Computed values

Q: What does DFT (PBEsol) give for a (100)-oriented film of ZrMnPt2 (film thickness ~8 Å)?
A: The work function Φ is 4.35 eV.

Task: estimate the PET-MAD-S 1.6+D3(BJ) (machine-learned potential) result for Li2Ga2SeS3 (C2).
Answer: incompressibility 46 GPa